DFT results

formula & system & functional & remark & result \\
\hline
amorphous In-Zn oxide (In:Zn = 1:5) & interstitial H (charge 0; as H on metal; nearest metals Zn at 1.7 Å, Zn at 1.7 Å, Zn at 2.5 Å, Zn at 2.9 Å and Zn at 3.0 Å) & r²SCAN & not checked against measurements; a learned potential made the glass; the structure isn't a minimum in HSE06; this form is never the stable one in HSE06 & overall ESR hyperfine broadening from In, Ga and H nuclei (standard deviation σ) 10.3 mT; rms width of the whole ESR spectrum from In, Ga and H hyperfine coupling with the dominant nucleus omitted 2.7 mT; spin participation number divided by the number of atoms in the cell (N ≈ 150) 0.069 \\
amorphous 10:1:1 indium-gallium-zinc oxide & O vacancy (charge +1; the missing O was bonded to 3 In and 1 Zn; nearest metals In at 2.2 Å, In at 2.2 Å, Zn at 2.7 Å, In at 2.8 Å and Zn at 3.7 Å) & LAK on r2SCAN geometries & not checked against measurements; a learned potential made the glass; this form is never the stable one in HSE06 & overall ESR hyperfine broadening from In, Ga and H nuclei (standard deviation σ) 484.1 mT; rms width of the whole ESR spectrum from In, Ga and H hyperfine coupling with the dominant nucleus omitted 25.5 mT; spin participation number divided by the number of atoms in the cell (N ≈ 180) 0.034 \\
amorphous 3:1:1 indium-gallium-zinc oxide & O vacancy (charge +1; the missing O was bonded to 3 In and 1 Ga; nearest metals In at 1.9 Å, Ga at 2.0 Å, In at 2.7 Å, In at 2.7 Å and In at 3.6 Å) & HSE06 on r2SCAN geometries & not checked against measurements; a learned potential made the glass; this form is never the stable one in HSE06 & overall ESR hyperfine broadening from In, Ga and H nuclei (standard deviation σ) 262.9 mT; rms width of the whole ESR spectrum from In, Ga and H hyperfine coupling with the dominant nucleus omitted 22.8 mT; spin participation number divided by the number of atoms in the cell (N ≈ 170) 0.050 \\
amorphous In-Ga-O with In:Ga = 1:5 & interstitial H (charge 0; with a neutral H atom or a hole on O) & r²SCAN & not checked against measurements; a learned potential made the glass; such forms are almost never the stable ones; most sites aren't minima in HSE06 & standard deviation σ of the entire electron paramagnetic resonance spectrum due to indium, gallium and hydrogen hyperfine splittings, mean of 5 sites 23.1 mT; smallest overall electron spin resonance rms line width due to In, Ga and H hyperfine structure among 5 sites 21.2 mT; greatest overall electron spin resonance rms line width due to In, Ga and H hyperfine structure among 5 sites 24.7 mT; 1σ spread over 5 sites in the rms width of the full EPR spectrum due to In, Ga and H hyperfine splittings 1.4 mT \\
amorphous 5:1:6 indium-gallium-zinc oxide & interstitial H (charge 0; as H on metal; nearest metals Zn at 1.6 Å, Zn at 1.8 Å, Zn at 2.4 Å, Zn at 3.2 Å and Zn at 3.3 Å) & HSE06 on r2SCAN geometries & not checked against measurements; a learned potential made the glass; the structure isn't a minimum in HSE06; this form is never the stable one in HSE06 & overall ESR hyperfine broadening from In, Ga and H nuclei (standard deviation σ) 9.5 mT; rms width of the whole ESR spectrum from In, Ga and H hyperfine coupling with the dominant nucleus omitted 6.5 mT; spin participation number divided by the number of atoms in the cell (N ≈ 160) 0.042 \\
non-crystalline InGaZnO$_4$ & O vacancy holding one H (charge 0; as H on metal; the missing O was bonded to 3 In and 1 Zn; nearest metals In at 2.1 Å, Zn at 2.3 Å, In at 2.5 Å, In at 2.8 Å and Ga at 3.0 Å) & LAK on r2SCAN geometries & not checked against measurements; a learned potential made the glass; this form is never the stable one in HSE06 & overall ESR hyperfine broadening from In, Ga and H nuclei (standard deviation σ) 707.3 mT; rms width of the whole ESR spectrum from In, Ga and H hyperfine coupling with the dominant nucleus omitted 12.4 mT; spin participation number divided by the number of atoms in the cell (N ≈ 170) 0.029 \\
amorphous Ga-Zn oxide (Ga:Zn = 1:5) & interstitial H (charge 0; as H on metal; nearest metals Zn at 1.8 Å, Zn at 1.8 Å, Zn at 2.7 Å, Zn at 2.9 Å and Zn at 2.9 Å) & r²SCAN & not checked against measurements; a learned potential made the glass; this form is never the stable one in HSE06 & overall ESR hyperfine broadening from In, Ga and H nuclei (standard deviation σ) 12.0 mT; rms width of the whole ESR spectrum from In, Ga and H hyperfine coupling with the dominant nucleus omitted 0.4 mT; spin participation number divided by the number of atoms in the cell (N ≈ 150) 0.066 \\
amorphous Ga-Zn oxide (Ga:Zn = 1:1) & interstitial H (charge 0; as H on metal; nearest metals Zn at 1.8 Å, Ga at 2.6 Å, Ga at 2.7 Å, Ga at 2.8 Å and Ga at 2.9 Å) & LAK on r2SCAN geometries & not checked against measurements; a learned potential made the glass; this form is never the stable one in HSE06 & overall ESR hyperfine broadening from In, Ga and H nuclei (standard deviation σ) 19.4 mT; rms width of the whole ESR spectrum from In, Ga and H hyperfine coupling with the dominant nucleus omitted 2.2 mT; spin participation number divided by the number of atoms in the cell (N ≈ 160) 0.031 \\
amorphous Ga-Zn-O with Ga:Zn = 1:2 & O vacancy (charge +1; the missing O was bonded to 1 Ga and 2 Zn; nearest metals Zn at 1.7 Å, Ga at 1.9 Å, Zn at 2.5 Å, Zn at 3.4 Å and Zn at 3.4 Å) & HSE06 on r2SCAN geometries & not checked against measurements; a learned potential made the glass; this form is never the stable one in HSE06 & overall ESR hyperfine broadening from In, Ga and H nuclei (standard deviation σ) 22.4 mT; rms width of the whole ESR spectrum from In, Ga and H hyperfine coupling with the dominant nucleus omitted 0.2 mT; spin participation number divided by the number of atoms in the cell (N ≈ 160) 0.046 \\
amorphous 3:1:2 indium-gallium-zinc oxide & interstitial H (charge 0; as H on metal; nearest metals Zn at 1.7 Å, Zn at 1.8 Å, Zn at 3.0 Å, In at 3.6 Å and In at 3.7 Å) & r²SCAN & not checked against measurements; a learned potential made the glass; the structure isn't a minimum in HSE06; this form is never the stable one in HSE06 & overall ESR hyperfine broadening from In, Ga and H nuclei (standard deviation σ) 12.9 mT; rms width of the whole ESR spectrum from In, Ga and H hyperfine coupling with the dominant nucleus omitted 11.5 mT; spin participation number divided by the number of atoms in the cell (N ≈ 170) 0.065 \\
amorphous In-Zn-O with In:Zn = 1:2 & interstitial H (charge 0; as H on metal; nearest metals Zn at 2.2 Å, In at 2.5 Å, In at 2.6 Å, In at 2.9 Å and Zn at 3.0 Å) & LAK on r2SCAN geometries & not checked against measurements; a learned potential made the glass; the structure isn't a minimum in HSE06; this form is never the stable one in HSE06 & overall ESR hyperfine broadening from In, Ga and H nuclei (standard deviation σ) 25.7 mT; rms width of the whole ESR spectrum from In, Ga and H hyperfine coupling with the dominant nucleus omitted 14.5 mT; spin participation number divided by the number of atoms in the cell (N ≈ 160) 0.027 \\
amorphous 1:3:2 indium-gallium-zinc oxide & O vacancy (charge +1; the missing O was bonded to 3 Ga; nearest metals Ga at 1.7 Å, Ga at 1.7 Å, Zn at 3.1 Å, Ga at 3.3 Å and Zn at 3.3 Å) & HSE06 on r2SCAN geometries & not checked against measurements; a learned potential made the glass; this form is never the stable one in HSE06 & overall ESR hyperfine broadening from In, Ga and H nuclei (standard deviation σ) 80.5 mT; rms width of the whole ESR spectrum from In, Ga and H hyperfine coupling with the dominant nucleus omitted 12.4 mT; spin participation number divided by the number of atoms in the cell (N ≈ 170) 0.036 \\
amorphous In-Ga oxide (In:Ga = 1:1) & O vacancy holding one H (charge 0; as H on metal; the missing O was bonded to 3 In and 1 Ga; nearest metals In at 1.6 Å, Ga at 2.2 Å, In at 2.3 Å, In at 3.3 Å and Ga at 3.6 Å) & LAK on r2SCAN geometries & not checked against measurements; a learned potential made the glass; this form is never the stable one in HSE06 & overall ESR hyperfine broadening from In, Ga and H nuclei (standard deviation σ) 354.0 mT; rms width of the whole ESR spectrum from In, Ga and H hyperfine coupling with the dominant nucleus omitted 67.7 mT; spin participation number divided by the number of atoms in the cell (N ≈ 180) 0.039 \\
amorphous Ga-Zn-O with Ga:Zn = 5:1 & O vacancy (charge +1; the missing O was bonded to 3 Ga and 1 Zn; nearest metals Ga at 1.6 Å, Ga at 1.9 Å, Zn at 2.6 Å, Ga at 2.8 Å and Ga at 3.6 Å) & r²SCAN & not checked against measurements; a learned potential made the glass; this form is never the stable one in HSE06 & overall ESR hyperfine broadening from In, Ga and H nuclei (standard deviation σ) 48.1 mT; rms width of the whole ESR spectrum from In, Ga and H hyperfine coupling with the dominant nucleus omitted 26.9 mT; spin participation number divided by the number of atoms in the cell (N ≈ 170) 0.044 \\
amorphous 1:1:2 indium-gallium-zinc oxide & O vacancy (charge +1; the missing O was bonded to 1 Ga and 3 Zn; nearest metals Ga at 1.8 Å, Zn at 2.1 Å, Zn at 2.2 Å, Zn at 2.2 Å and In at 2.9 Å) & r²SCAN & not checked against measurements; a learned potential made the glass; it may ionize in a larger cell; this form is never the stable one in HSE06 & overall ESR hyperfine broadening from In, Ga and H nuclei (standard deviation σ) 41.0 mT; rms width of the whole ESR spectrum from In, Ga and H hyperfine coupling with the dominant nucleus omitted 16.4 mT; spin participation number divided by the number of atoms in the cell (N ≈ 160) 0.080 \\
amorphous In-Ga-Zn oxide (In:Ga:Zn = 1:2:1) & O vacancy holding two H (charge +1; as H2; the missing O was bonded to 1 In, 1 Ga and 1 Zn; nearest metals Ga at 2.0 Å, Zn at 2.0 Å, In at 2.9 Å, Ga at 3.1 Å and Ga at 3.2 Å) & r²SCAN & not checked against measurements; a learned potential made the glass; this form is never the stable one in HSE06 & overall ESR hyperfine broadening from In, Ga and H nuclei (standard deviation σ) 82.4 mT; rms width of the whole ESR spectrum from In, Ga and H hyperfine coupling with the dominant nucleus omitted 12.8 mT; spin participation number divided by the number of atoms in the cell (N ≈ 170) 0.032 \\
amorphous In-Ga-O with In:Ga = 1:2 & O vacancy (charge +1; the missing O was bonded to 1 In and 2 Ga; nearest metals In at 2.1 Å, Ga at 2.3 Å, Ga at 2.4 Å, In at 3.1 Å and Ga at 3.5 Å) & LAK on r2SCAN geometries & not checked against measurements; a learned potential made the glass; this form is never the stable one in HSE06 & overall ESR hyperfine broadening from In, Ga and H nuclei (standard deviation σ) 646.9 mT; rms width of the whole ESR spectrum from In, Ga and H hyperfine coupling with the dominant nucleus omitted 16.4 mT; spin participation number divided by the number of atoms in the cell (N ≈ 180) 0.024 \\
amorphous In-Ga-O with In:Ga = 3:1 & O vacancy (charge +1; the missing O was bonded to 4 In; nearest metals In at 2.0 Å, In at 2.3 Å, In at 2.6 Å, In at 3.4 Å and In at 3.9 Å) & r²SCAN & not checked against measurements; a learned potential made the glass; it may ionize in a larger cell; this form is never the stable one in HSE06 & overall ESR hyperfine broadening from In, Ga and H nuclei (standard deviation σ) 220.1 mT; rms width of the whole ESR spectrum from In, Ga and H hyperfine coupling with the dominant nucleus omitted 68.4 mT; spin participation number divided by the number of atoms in the cell (N ≈ 180) 0.062 \\
amorphous In-Ga-Zn oxide (In:Ga:Zn = 3:2:1) & O vacancy (charge +1; the missing O was bonded to 1 In, 1 Ga and 2 Zn; nearest metals Ga at 1.9 Å, Zn at 2.2 Å, Zn at 2.2 Å, In at 2.4 Å and In at 3.5 Å) & HSE06 on r2SCAN geometries & not checked against measurements; a learned potential made the glass; it may ionize in a larger cell; this form is never the stable one in HSE06 & overall ESR hyperfine broadening from In, Ga and H nuclei (standard deviation σ) 55.7 mT; rms width of the whole ESR spectrum from In, Ga and H hyperfine coupling with the dominant nucleus omitted 16.7 mT; spin participation number divided by the number of atoms in the cell (N ≈ 170) 0.041 \\
amorphous In-Zn-O with In:Zn = 1:1 & interstitial H (charge 0; with a neutral H atom or a hole on O) & HSE06 on r2SCAN geometries & not checked against measurements; a learned potential made the glass; such forms are almost never the stable ones; most sites ionize in HSE06 & standard deviation σ of the entire electron paramagnetic resonance spectrum due to indium, gallium and hydrogen hyperfine splittings, mean of 10 sites 20.1 mT; smallest overall electron spin resonance rms line width due to In, Ga and H hyperfine structure among 10 sites 15.2 mT; greatest overall electron spin resonance rms line width due to In, Ga and H hyperfine structure among 10 sites 29.7 mT; 1σ spread over 10 sites in the rms width of the full EPR spectrum due to In, Ga and H hyperfine splittings 5.2 mT \\
amorphous 1:1:4 indium-gallium-zinc oxide & O vacancy (charge +1; the missing O was bonded to 4 Zn; nearest metals Zn at 1.8 Å, Zn at 1.9 Å, Zn at 2.0 Å, Zn at 2.3 Å and Ga at 3.5 Å) & LAK on r2SCAN geometries & not checked against measurements; a learned potential made the glass; this form is never the stable one in HSE06 & overall ESR hyperfine broadening from In, Ga and H nuclei (standard deviation σ) 2.6 mT; rms width of the whole ESR spectrum from In, Ga and H hyperfine coupling with the dominant nucleus omitted 1.3 mT; spin participation number divided by the number of atoms in the cell (N ≈ 160) 0.085 \\
non-crystalline Ga$_2$O$_3$ & O vacancy holding one H (charge 0; as H on metal; the missing O was bonded to 3 Ga; nearest metals Ga at 1.9 Å, Ga at 2.0 Å, Ga at 3.0 Å, Ga at 3.0 Å and Ga at 3.0 Å) & LAK on r2SCAN geometries & not checked against measurements; a learned potential made the glass; this form is never the stable one in HSE06 & overall ESR hyperfine broadening from In, Ga and H nuclei (standard deviation σ) 145.2 mT; rms width of the whole ESR spectrum from In, Ga and H hyperfine coupling with the dominant nucleus omitted 8.0 mT; spin participation number divided by the number of atoms in the cell (N ≈ 180) 0.024 \\
amorphous 1:4:1 indium-gallium-zinc oxide & O vacancy holding one H (charge 0; with one electron trapped on metals) & LAK on r2SCAN geometries & not checked against measurements; a learned potential made the glass; such forms are almost never the stable ones; some sites may ionize in a larger cell; some sites aren't minima in HSE06 & standard deviation σ of the entire electron paramagnetic resonance spectrum due to indium, gallium and hydrogen hyperfine splittings, mean of 8 sites 170.1 mT; smallest overall electron spin resonance rms line width due to In, Ga and H hyperfine structure among 8 sites 71.8 mT; greatest overall electron spin resonance rms line width due to In, Ga and H hyperfine structure among 8 sites 522.8 mT; 1σ spread over 8 sites in the rms width of the full EPR spectrum due to In, Ga and H hyperfine splittings 146.1 mT \\
amorphous Ga-Zn-O with Ga:Zn = 2:1 & O vacancy holding one H (charge 0; as H on metal; the missing O was bonded to 2 Ga and 1 Zn; nearest metals Zn at 1.9 Å, Ga at 2.0 Å, Ga at 2.5 Å, Ga at 2.7 Å and Ga at 3.2 Å) & HSE06 on r2SCAN geometries & not checked against measurements; a learned potential made the glass; this form is never the stable one in HSE06 & overall ESR hyperfine broadening from In, Ga and H nuclei (standard deviation σ) 132.6 mT; rms width of the whole ESR spectrum from In, Ga and H hyperfine coupling with the dominant nucleus omitted 2.7 mT; spin participation number divided by the number of atoms in the cell (N ≈ 170) 0.025 \\
amorphous 2:3:1 indium-gallium-zinc oxide & O vacancy holding one H (charge 0; as H on metal; the missing O was bonded to 2 Ga and 1 Zn; nearest metals Zn at 2.1 Å, In at 2.1 Å, In at 2.5 Å, Ga at 3.2 Å and Ga at 3.6 Å) & HSE06 on r2SCAN geometries & not checked against measurements; a learned potential made the glass; this form is never the stable one in HSE06 & overall ESR hyperfine broadening from In, Ga and H nuclei (standard deviation σ) 626.0 mT; rms width of the whole ESR spectrum from In, Ga and H hyperfine coupling with the dominant nucleus omitted 13.1 mT; spin participation number divided by the number of atoms in the cell (N ≈ 170) 0.025 \\
amorphous 1:3:6 indium-gallium-zinc oxide & O vacancy (charge +1; the missing O was bonded to 2 Ga and 1 Zn; nearest metals Ga at 1.7 Å, Ga at 1.7 Å, Zn at 2.0 Å, Zn at 3.1 Å and Zn at 3.5 Å) & r²SCAN & not checked against measurements; a learned potential made the glass; this form is never the stable one in HSE06 & overall ESR hyperfine broadening from In, Ga and H nuclei (standard deviation σ) 106.4 mT; rms width of the whole ESR spectrum from In, Ga and H hyperfine coupling with the dominant nucleus omitted 15.9 mT; spin participation number divided by the number of atoms in the cell (N ≈ 150) 0.033 \\
amorphous 5:1:3 indium-gallium-zinc oxide & O vacancy (charge +1; the missing O was bonded to 3 In and 1 Zn; nearest metals In at 1.9 Å, In at 2.1 Å, In at 2.7 Å, Zn at 2.7 Å and In at 3.6 Å) & LAK on r2SCAN geometries & not checked against measurements; a learned potential made the glass; it may ionize in a larger cell; this form is never the stable one in HSE06 & overall ESR hyperfine broadening from In, Ga and H nuclei (standard deviation σ) 251.4 mT; rms width of the whole ESR spectrum from In, Ga and H hyperfine coupling with the dominant nucleus omitted 42.5 mT; spin participation number divided by the number of atoms in the cell (N ≈ 170) 0.052 \\
amorphous In-Zn-O with In:Zn = 1:3 & O vacancy holding two H (charge +1; as two H on metals; the missing O was bonded to 2 In and 2 Zn; nearest metals Zn at 1.8 Å, Zn at 2.4 Å, In at 2.5 Å, In at 2.6 Å and Zn at 2.7 Å) & LAK on r2SCAN geometries & not checked against measurements; a learned potential made the glass; the structure isn't a minimum in HSE06; this form is never the stable one in HSE06 & overall ESR hyperfine broadening from In, Ga and H nuclei (standard deviation σ) 12.9 mT; rms width of the whole ESR spectrum from In, Ga and H hyperfine coupling with the dominant nucleus omitted 9.2 mT; spin participation number divided by the number of atoms in the cell (N ≈ 150) 0.083 \\
amorphous In-Zn oxide (In:Zn = 2:1) & O vacancy holding one H (charge 0; as H on metal; the missing O was bonded to 3 In; nearest metals In at 1.7 Å, Zn at 2.4 Å, In at 2.5 Å, Zn at 2.5 Å and Zn at 3.2 Å) & r²SCAN & not checked against measurements; a learned potential made the glass; the structure isn't a minimum in HSE06; it may ionize in a larger cell; this form is never the stable one in HSE06 & overall ESR hyperfine broadening from In, Ga and H nuclei (standard deviation σ) 346.0 mT; rms width of the whole ESR spectrum from In, Ga and H hyperfine coupling with the dominant nucleus omitted 16.2 mT; spin participation number divided by the number of atoms in the cell (N ≈ 170) 0.040 \\
amorphous 4:2:3 indium-gallium-zinc oxide & O vacancy (charge +1; the missing O was bonded to 3 In and 1 Zn; nearest metals Zn at 2.0 Å, In at 2.1 Å, In at 2.6 Å, In at 3.1 Å and Zn at 3.6 Å) & r²SCAN & not checked against measurements; a learned potential made the glass; it may ionize in a larger cell; this form is never the stable one in HSE06 & overall ESR hyperfine broadening from In, Ga and H nuclei (standard deviation σ) 270.4 mT; rms width of the whole ESR spectrum from In, Ga and H hyperfine coupling with the dominant nucleus omitted 49.6 mT; spin participation number divided by the number of atoms in the cell (N ≈ 170) 0.084 \\
amorphous 2:1:2 indium-gallium-zinc oxide & O vacancy (charge +1; the missing O was bonded to 1 In and 3 Zn; nearest metals Zn at 1.6 Å, Zn at 1.9 Å, In at 2.5 Å, Zn at 3.2 Å and Zn at 3.5 Å) & HSE06 on r2SCAN geometries & not checked against measurements; a learned potential made the glass; this form is never the stable one in HSE06 & overall ESR hyperfine broadening from In, Ga and H nuclei (standard deviation σ) 24.5 mT; rms width of the whole ESR spectrum from In, Ga and H hyperfine coupling with the dominant nucleus omitted 14.9 mT; spin participation number divided by the number of atoms in the cell (N ≈ 160) 0.054 \\
amorphous In-Zn-O with In:Zn = 5:1 & O vacancy (charge +1; the missing O was bonded to 3 In; nearest metals In at 1.8 Å, In at 2.0 Å, In at 2.2 Å, In at 3.6 Å and In at 3.6 Å) & LAK on r2SCAN geometries & not checked against measurements; a learned potential made the glass; this form is never the stable one in HSE06 & overall ESR hyperfine broadening from In, Ga and H nuclei (standard deviation σ) 270.6 mT; rms width of the whole ESR spectrum from In, Ga and H hyperfine coupling with the dominant nucleus omitted 17.4 mT; spin participation number divided by the number of atoms in the cell (N ≈ 170) 0.056 \\